Simulation summary

[PBEsol, harmonic] Zr3Sn [Pm-3m]: PBEsol frequency of the lowest zone-center optical mode (imaginary given as negative) = 149 cm-1, PBEsol maximum zone-center phonon frequency without the nonanalytic term = 187 cm-1, lowest cell-doubling zone-boundary phonon frequency from PBEsol (imaginary frequencies given as negative) = 58 cm-1, largest imaginary phonon frequency from PBEsol (shown as negative, 0 if none) = -11 cm-1, maximum phonon frequency (PBEsol) = 206 cm-1